{"compound": "monoclinic HfO2", "system": "complex formed by an oxygen-site vacancy and a hafnium-site vacancy, charge -1, spin 1/2, on the O site with 3 Hf at a mean 2.08 Å, about C1 symmetry", "method": "HSE06 hybrid DFT", "remark": "this charge is never the stable one", "total spin population on the Hf atoms [electrons]": -0.02, "total spin population on the O atoms [electrons]": 1.02}